When the (112̄0) face of Ge₃SeTe₂ in P3m1 (thickness t = 6.1 Å) is calculated with BEEF-vdW (remark: doubtful: it includes the strain energy of another functional's geometry), the surface energy γ is 0.36 J m⁻².